InAl2P2Sb (Cm) was studied in DFT (PBEsol) (remark: doubtful: the gap is so narrow that the bands may be inverted), where its direction-averaged hole mass m_h (harmonic mean) equals 0.181 m₀.
Within r2SCAN+D3(BJ), ScSr2O3H (I4mm, #107) is found to have a direction-averaged hole mass m_h (harmonic mean) of 1.678 m₀.
YInSc2N4 (P4mm, #99) was studied in TASK, where its direction-averaged hole mass m_h (harmonic mean) equals 0.429 m₀.
Within DFT (PBEsol), Rh4Zr4AsP3 (P-43m, #215) is found to have a direction-averaged hole mass m_h (harmonic mean) of 0.381 m₀, an isotropic shear modulus μ (Hill approximation) of 62.56 GPa, a modulus of elasticity (Hill average) of 167.4 GPa, a highest Γ-point phonon frequency of the simulation cell of 301.4 cm⁻¹, an enthalpy of mixing ΔH_mix from the F-43m end members ZrRhAs and ZrRhP of 3.490 meV/atom and a ν_H of 0.338.
NbTa3Li4O12 (Im-3m, #229) was studied in r2SCAN meta-GGA (remark: doubtful), where its direction-averaged hole mass m_h (harmonic mean) equals 1.621 m₀.
Within DFT (PBEsol), SrPdCl6 (R-3m) is found to have a direction-averaged hole mass m_h (harmonic mean) of 2.134 m₀, a second-order elastic constant C11 of 8.31 GPa, a second-order elastic constant C12 of 3.87 GPa, a second-order elastic constant C13 of 14.35 GPa and a second-order elastic constant C33 of 65.43 GPa.
Within DFT (PBEsol), Mg2HgZnS4 (P3m1) is found to have a direction-averaged hole mass m_h (harmonic mean) of 0.419 m₀, an isotropic shear modulus μ (Hill approximation) of 19.40 GPa, a modulus of elasticity (Hill average) of 52.69 GPa, a second-order elastic constant C11 of 87.68 GPa and a second-order elastic constant C12 of 49.93 GPa.
Within DFT-LDA, TaCa2CsO5 (Immm, #71) (remark: doubtful) is found to have a direction-averaged hole mass m_h (harmonic mean) of 1.726 m₀.
Within rev-vdW-DF2, GeBi2STe3 (R3m) is found to have a direction-averaged hole mass m_h (harmonic mean) of 0.144 m₀.
Within AK13, Mg2RbCsCl6 (Fm-3m, #225) (remark: doubtful) is found to have a direction-averaged hole mass m_h (harmonic mean) of 1.901 m₀.
Within MS-B86bl, Ca2BN2Cl (R-3m) (remark: doubtful) is found to have a direction-averaged hole mass m_h (harmonic mean) of 4.724 m₀.
Within DFT (PBEsol), SnCa2Te3 (P-3m1, #164) is found to have a direction-averaged hole mass m_h (harmonic mean) of 0.309 m₀, an isotropic shear modulus μ (Hill approximation) of 24.81 GPa, a modulus of elasticity (Hill average) of 62.20 GPa, a second-order elastic constant C11 of 71.87 GPa and a second-order elastic constant C12 of 21.04 GPa.
Within DFT (PBEsol), CaZn2P2 (P-3m1) is found to have a direction-averaged hole mass m_h (harmonic mean) of 0.217 m₀.
Within DFT (PBEsol), AgAlGeO4 (I-4) (remark: doubtful) is found to have a direction-averaged hole mass m_h (harmonic mean) of 3.361 m₀.
Within DFT (PBEsol), BaCsN3O6 (R3, #146) (remark: doubtful) is found to have a direction-averaged hole mass m_h (harmonic mean) of 3.273 m₀.
Within r2SCAN meta-GGA, Sn3P4 (P-43m, #215) is found to have a direction-averaged hole mass m_h (harmonic mean) of 0.408 m₀, an isotropic shear modulus μ (Hill approximation) of 32.04 GPa, a modulus of elasticity (Hill average) of 78.67 GPa, a second-order elastic constant C11 of 76.69 GPa and a second-order elastic constant C12 of 33.91 GPa.